With ωB97M-V/SMD//B3LYP-D4, we obtain for TS2 of the aqueous WO2(OH)-OWO2OH + HF + H3O⁺ reaction (W–O cleavage, cluster model of WO3) (3 further explicit waters, etchant at 1 mol/L, its parts already together, a path on which the metal first binds the new group; at this point: H transfer) a W-O Wiberg bond order (bond to the leaving group) of 0.67, an intrinsic atomic orbital charge on the central W of 2.12 e and an intrinsic atomic orbital charge on the leaving O of -0.82 e.
Calculations on the second intermediate in the aqueous cleavage of the W-O bond of WO2(OH)-OWO2OH (a cluster model of WO3) by HCl (3 further explicit waters, etchant at 1 mol/L, its parts already together, a path on which the metal first binds the new group; at this point: with the bond whole and a new group other than water on the metal) with ωB97M-V/SMD//B3LYP-D4 yield a W-O Wiberg bond order (bond to the leaving group) of 0.25, an intrinsic atomic orbital charge on the central W of 1.95 e, an intrinsic atomic orbital charge on the leaving O of -0.84 e and a W-Cl Wiberg bond order (new bond) of 0.63.
With ωB97M-V/SMD//B3LYP-D4, we obtain for the first transition state in the aqueous cleavage of the W-O bond of WO2(OH)-OWO2OH (a cluster model of WO3) by HF with H3O⁺ (3 further explicit waters, etchant at 1 mol/L, its parts already together, a path on which the metal first binds the new group; at this point: W-F forms and H transfer) a W-O Wiberg bond order (bond to the leaving group) of 0.69, an intrinsic atomic orbital charge on the central W of 2.11 e, an intrinsic atomic orbital charge on the leaving O of -0.81 e and a W-F Wiberg bond order (forming bond) of 0.03.
With ωB97M-V/SMD//B3LYP-D4, we obtain for TS2 of the aqueous WO2(OH)-OWO2OH + Cl⁻ reaction (W–O cleavage, cluster model of WO3) (3 further explicit waters, etchant at 1 mol/L, a path on which the metal first binds the new group; at this point: H transfer) a W-O Wiberg bond order (bond to the leaving group) of 0.29, an intrinsic atomic orbital charge on the central W of 1.95 e and an intrinsic atomic orbital charge on the leaving O of -0.86 e.
With ωB97M-V/SMD//B3LYP-D4, we obtain for the second transition state in the aqueous cleavage of the W-O bond of WO2(OH)-OWO2OH (a cluster model of WO3) by HCl (3 further explicit waters, etchant at 1 mol/L, its parts already together, a path on which the metal first binds the new group; at this point: H transfer) a W-O Wiberg bond order (bond to the leaving group) of 0.30, an intrinsic atomic orbital charge on the central W of 1.96 e and an intrinsic atomic orbital charge on the leaving O of -0.85 e.
Calculations on the intermediate formed during W–O scission of the WO3 model cluster WO2(OH)-OWO2OH by aqueous HF (3 further explicit waters, etchant at 1 mol/L, a path on which the metal first binds the new group; at this point: with the bond whole and a new group other than water on the metal) with ωB97M-V/SMD//B3LYP-D4 yield a W-O Wiberg bond order (bond to the leaving group) of 0.65, an intrinsic atomic orbital charge on the central W of 2.10 e, an intrinsic atomic orbital charge on the leaving O of -0.81 e and a W-F Wiberg bond order (new bond) of 0.60.
With ωB97M-V/SMD//B3LYP-D4, we obtain for the second intermediate species formed as H3PO4 splits the tungsten–oxygen bond of WO2(OH)-OWO2OH (a cluster mimicking WO3) in aqueous solution (3 further explicit waters, etchant at 1 mol/L, a path on which the metal first binds the new group; at this point: with the bond whole and a new group other than water on the metal) a W-O Wiberg bond order (bond to the leaving group) of 0.32, an intrinsic atomic orbital charge on the central W of 2.07 e and an intrinsic atomic orbital charge on the leaving O of -0.81 e.
With ωB97M-V/SMD//B3LYP-D4, we obtain for the second intermediate in the aqueous cleavage of the W-O bond of WO2(OH)-OWO2OH (a cluster model of WO3) by two HF (3 further explicit waters, etchant at 1 mol/L, its parts already together, a path on which the metal first binds the new group; at this point: with the bond whole and a new group other than water on the metal) a W-O Wiberg bond order (bond to the leaving group) of 0.21, an intrinsic atomic orbital charge on the central W of 2.11 e, an intrinsic atomic orbital charge on the leaving O of -0.82 e and a W-F Wiberg bond order (new bond) of 0.59.
With ωB97M-V/SMD//B3LYP-D4, we obtain for the first TS in the W-O bond-breaking reaction of HF2⁻(aq) with the WO3 model cluster WO2(OH)-OWO2OH (3 further explicit waters, etchant at 1 mol/L, a path on which the metal first binds the new group; at this point: W-F forms) a W-O Wiberg bond order (bond to the leaving group) of 0.98, an intrinsic atomic orbital charge on the central W of 2.12 e, an intrinsic atomic orbital charge on the leaving O of -0.82 e and a W-F Wiberg bond order (forming bond) of 0.04.